First-principles data

Within RPBE, the (101) surface of CeNiRhAs$_{2}$ (space group P4/nmm) is found to have a DFT-RPBE adsorption energy E$_{ads}$ of O of -1.39 eV, a ΔE$_{ads}$(CO) at the RPBE level of -0.73 eV and an O adsorption energy minus CO adsorption energy (RPBE) of -0.66 eV.

Cd(NH$_{3}$)$_{2}$F$_{2}$ (space group C2) was studied in HSE06 hybrid DFT, where its calculated bandgap energy equals 5.30 eV.

γ-NaV$_{2}$O$_{5}$ was studied in r2SCAN meta-GGA, where its maximum magnetic moment on an individual atom equals 0.43 μ_B, its volume magnetization μ$_{0M}$ equals 0.00 T and its magnetic energy difference ΔE = E$_{other}$ − E$_{FM}$ (lowest-energy other order) equals -1 meV per magnetic atom.

BiZn8Co15S32 (space group R-3m) was studied in r2SCAN meta-GGA, where its ρ equals 4.84 g/cm3, its decomposition energy (negative if stable) equals 44 meV per atom and its cohesive energy (E$_{coh}$) equals 3.81 eV atom⁻¹.

NaBiTiO$_{4}$ (space group P2$_{1}$/c) was studied in r2SCAN, without spin-orbit coupling, at 300 K, where its m*$_{DOS}$,e equals 3.19 m₀ and its density of states effective mass of holes m$_{dh}$ equals 9.19 m₀.

In the lab, TiO2 (phase not stated) shows an ionisation energy of 7.3 eV. Within r2SCAN meta-GGA, the (100) surface of TiO$_{2}$ (titanium dioxide) (space group Pnnm) is found to have a VBM depth below vacuum of 7.98 eV.

Within r2SCAN meta-GGA, HfZr$_{2}$C$_{3}$ (space group P$\bar{3}$m1) is found to have a shear modulus of 179 GPa and an elastic modulus of 428 GPa.

The (102) surface of KBaHgSeSF (space group Pmmn) was studied in r2SCAN+rVV10, where its surface energy equals 0.36 J/m^2.

Experiment gives Cu6SnWS8 (kiddcreekite, cubic, F-43m) a density of 4.934 g/cm³ (calculated from X-ray cell). Cu$_{6}$SnWS$_{8}$ (space group P$\bar{4}$m2) was studied in r2SCAN meta-GGA, where its ρ equals 5.21 g/cm3, its decomposition energy (negative if stable) equals 51 meV per atom and its cohesive energy (E$_{coh}$) equals 4.08 eV atom⁻¹.

Within HSE06 hybrid DFT, Sr$_{5}$Bi$_{2}$Te$_{2}$ (space group R3) is found to have a calculated E$_{g}$^dir of 1.72 eV and a calculated band-gap energy (incl. SOC) of 1.26 eV.

Within r2SCAN+rVV10, a V$_\text{Ge}^{×}$ center in Be$_{2}$GeTe$_{4}$ (space group I$\bar{4}$) is found to have a net moment change per monovacancy (ΔM$_{vac}$) of 0.00 μ_B.

Within r2SCAN+U, CuZnVO4 (space group Imma) is found to have a formation energy of -1.76 eV atom⁻¹.

WSiP$_{3}$ (space group R3m) was studied in r2SCAN meta-GGA, where its formation energy equals -0.33 eV atom⁻¹.

CdIn2Se4 (space group P4122) was studied in r2SCAN+rVV10, where its shear modulus equals 18 GPa and its elastic modulus equals 50 GPa.

Within r2SCAN+rVV10, Sr$_{3}$Lu$_{2}$Si$_{3}$O$_{12}$ (space group Ia$\bar{3}$d) is found to have a ρ of 5.75 g/cm3, a decomposition energy (negative if stable) of -6 meV per atom and a cohesive energy (E$_{coh}$) of 6.66 eV atom⁻¹.

Within r2SCAN meta-GGA, the (100) surface of AgPbRu$_{2}$O$_{7}$ (space group Imma) is found to have a surface energy of 1.04 J/m^2.

InS (space group Pbca) was studied in r2SCAN meta-GGA, where its net magnetization equals 0.00 μB/atom.

Within HSE06 hybrid DFT, Tl$_{2}$Ta$_{4}$O$_{11}$ (space group R$\bar{3}$c) is found to have a calculated E$_{g}$^dir of 3.39 eV, a calculated band-gap energy (incl. SOC) of 3.13 eV, a ρ of 10.11 g/cm3 and a decomposition energy (negative if stable) of 26 meV per atom.

Within r2SCAN meta-GGA, Be$_{2}$GaAl$_{3}$O$_{8}$ (space group P2$_{1}$/c) is found to have a ρ of 4.22 g/cm3, a decomposition energy (negative if stable) of 17 meV per atom and a cohesive energy (E$_{coh}$) of 6.13 eV atom⁻¹.

Cu$_{15}$BeB$_{16}$PSe$_{31}$ (space group P1) was studied in DFT (PBEsol), where its cell volume per atom equals 16.4 A^3/atom.

Within HSE06 hybrid DFT, La$_{2}$BeO$_{4}$ (space group Pnma) is found to have a calculated bandgap energy of 5.25 eV.

Within r2SCAN meta-GGA, sulvanite (Cu$_{3}$VS$_{4}$) is found to have a net magnetization of 0.00 μB/atom.

Within r2SCAN meta-GGA, the (112) surface of Ni2CuGa (space group I4/mmm) (slab: large) is found to have a ΔE_C* (r2SCAN) of 2.48 eV, an energy of adsorption of CH$_{3}$ (r²SCAN meta-GGA) of 0.34 eV and a ΔE(C*) − ΔE(CH$_{3}$*) computed with r2SCAN of 2.14 eV.

AlZr$_{12}$Sn$_{2}$RuO$_{32}$ (space group Fmm2) was studied in r2SCAN meta-GGA, where its shear modulus equals 48 GPa and its elastic modulus equals 133 GPa.